Computed values

hexagonal ordered In₀.₅Ga₀.₅S (#186), 2D sheet, 1 layer
functional: LDA
remark: doubtful
ionization energy: 6.75 eV

α-SnO (#129), 2D sheet, 1 layer
functional: PBEsol
ionization energy: 5.46 eV
expt.: SnO (P4/nmm): ionisation energy = 4.65 eV (film, p-type, measured in air, photoelectron spectroscopy in air)

B2AsSb (R3m), (11-20) surface, 8.9 Å film
functional: rSCAN
ionization energy: 5.08 eV

MnPS₃, 2D sheet
functional: PBE
ionization energy: 5.28 eV

cubic TlCl (#225), (001) face, 13.1 Å film
functional: PBE
ionization energy: 5.55 eV

rock-salt ScN (Fm-3m), (001) surface, 11.2 Å film
functional: vdW-DF2
ionization energy: 3.66 eV

monoclinic ordered MoS₁.₅Se₀.₅ (#6), 2D sheet, 2 layers
functional: r2SCAN+D3(BJ)
remark: doubtful
ionization energy: 5.14 eV

monoclinic ordered Hf₀.₇₅Ti₀.₂₅Se₂ (#12), 2D sheet, 1 layer
functional: PBE+D3(BJ)
ionization energy: 5.29 eV